Computed values

With DFT (r2SCAN), we obtain for a dilute Ni solute in CrB-type vanadium monoboride in Cmcm, No. 63 an enthalpy of solution of Ni substituting for V of 1.21 eV, a ΔH_sol(Ni on V site) at saturation of 1.33 eV, a misfit volume of substitutional nickel on the vanadium sublattice of -1.0 Å^3 and a Ni–vacancy binding energy for Ni on the V site of 0.71 eV.